crystal, system, functional, remark, NQCC C_Q for ¹⁷O [MHz]
InGaZnO₄ quenched into the amorphous state at 270 K ps⁻¹, "O atom (bonded to 1 In, 1 Ga and 1 Zn; 3.06 Å from the defect) at an O vacancy (charge +2; the missing O was bonded to 1 In and 2 Zn; nearest metals Zn at 2.6 Å, Zn at 2.7 Å, In at 3.1 Å, Zn at 3.5 Å and Ga at 3.6 Å)", HSE06 on r2SCAN geometries, such values missed their lab check; a learned potential made the glass; includes a lasting rearrangement of the glass, 6.21